DFT results

[SevenNet-0 (machine-learned potential)] Sc2RuZn4 (space group P4/nmm), Ga substituting for Zn, 1 in 16: substitution energy = -0.42 eV
[r²SCAN+D3(BJ)] triclinic AlGaMgSe2Te2 (space group P1, No. 1), Sb_Se (site 1 of 2), 1-in-10 replacement (remark: doubtful: it includes the strain energy of another functional's geometry): substitution energy = 2.34 eV
[r²SCAN+SOC] trigonal BiNiTe (space group P3m1, No. 156), Sb_Bi, 1-in-9 replacement (remark: doubtful: it includes the strain energy of another functional's geometry): substitution energy = -0.11 eV
[r2SCAN] L12 Fe3Ga (space group Pm-3m), Cr substituting for Ga, 1 in 8 (remark: doubtful): substitution energy = 1.38 eV
[r²SCAN+D3(BJ)-ATM] Ge2N2O (space group Cm), Zn substituting for Ge, 1 in 12 (remark: doubtful: it includes the strain energy of another functional's geometry): substitution energy = 4.25 eV
[MACE-MPA-0 (machine-learned potential)] Ag6Cu (space group I4/mmm), Au substituting for Ag (site 1 of 3), 1 in 30: substitution energy = -0.17 eV
[LDA] triclinic Al3Ga2N2P3 (space group P1, No. 1), Ge_Al (site 2 of 3), 1-in-9 replacement (remark: doubtful: it includes the strain energy of another functional's geometry): substitution energy = 1.95 eV
[r2SCAN] monoclinic ordered Ga0.25Al0.75Sb (space group Cc, No. 9), Cd_Al (site 1 of 3), 1-in-12 replacement: substitution energy = 0.86 eV
[PET-OMAD-S (machine-learned potential)] monoclinic Ni6Ti5Mg (space group C2/m, No. 12), Hf_Ti (site 2 of 3), 1-in-10 replacement: substitution energy = 0.08 eV
[HSE06] Nb4O5 (space group P42/nmc), V substituting for Nb, 1 in 16 (remark: doubtful: it includes the strain energy of another functional's geometry): substitution energy = 0.56 eV
[PBEsol] monoclinic ZnLiRbO2 (space group C2/m, No. 12), In_Zn, 1-in-6 replacement: substitution energy = 1.41 eV
[HSE06] trigonal Cd2RuC6N6 (space group P-31m, No. 162), As_N, 1-in-18 replacement: substitution energy = 3.32 eV
[SCAN+rVV10] tetragonal SnInAg5 (space group P4/mmm, No. 123), Sb_Sn, 1-in-4 replacement (remark: doubtful: it includes the strain energy of another functional's geometry): substitution energy = -0.12 eV
[HSE06] CrTi2Ge2 (space group P4/mbm), W substituting for Ti, 1 in 12: substitution energy = 1.94 eV
[PBEsol] RbBeI3 (space group C2/m), Br substituting for I (3-fold site), 1 in 18: substitution energy = -0.60 eV
[r2SCAN] Chevrel-phase BiMo6Se8, W_Mo, 1-in-12 replacement (remark: doubtful: the cells may differ in a second way, such as a distortion that only some of them made, so their differences needn't come from the stated change): substitution energy = 0.53 eV